First-principles data

We ran r2SCAN+rVV10 on monoclinic Zn(NO3)2·2H2O (space group P21/c, monoclinic) and found that its Zn 3d electron count per atom (filled states) is 10, its normalized first moment of the occupied Zn 3d projected density of states about the VBM is -4.04 eV, its N 2p electron count per atom (filled states) is 1.8, its normalized first moment of the occupied N 2p projected density of states about the VBM is -7.88 eV, its H 1s electron count per atom (filled states) is 0.4 and its normalized first moment of the occupied H 1s projected density of states about the VBM is -7.12 eV.